Computed values

a Ge vacancy near the interface of SiO2 on Si0.5Ge0.5(001) strained to Si, 3.7 Å into the Si0.5Ge0.5 from interface 1, at a site bonded to 1 Ge + 3 Si by r²SCAN (remark: one site in one model; shallow levels aren't counted) → equilibrium charge state with E_F = E_VBM of Si0.5Ge0.5 0.00 e, q (E_F at Si0.5Ge0.5 CBM) -1 e